DFT results

With rev-vdW-DF2, we obtain for the band of the N-C stretch of CH3 bonded to N (mixed with the N-C stretch of CH2 bonded to C and N; one mode per cell) at the reacting site before the step O-H* + (O)2Hf(NEtMe)2* → (O)3Hf(NEtMe)* + HNEtMe (earlier: Hf(NEtMe)4 binds at O-H and loses NEtMe as HNEtMe, then the grafted group loses NEtMe as HNEtMe to another O-H) on amorphous SiO2 surface model (OH coverage = 4.1 nm⁻²) (in-plane cell area of 1.5 nm²) (remark: one small patch, and a learned potential made the glass) an average interatomic distance in the bonds that stretch of 1.456 Å. Calculations on the band of the antisymmetric Hf-N stretch of NH2 bonded to Hf (2 modes per cell) at the reacting site after the step N-HfCl(NH2)2* + NH3 → N-Hf(NH2)3* + HCl (earlier: HfCl4 binds at N-H and loses Cl as HCl, then NH3 replaces the grafted group's Cl with NH2, releasing HCl (twice)) on β-Si3N4(0001) with 6.0 NH2 and 6.0 NH per nm² (1.5 nm² cell) with GGA-PBEsol (remark: the product may have lower forms) yield an average interatomic distance in the bonds that stretch of 2.100 Å.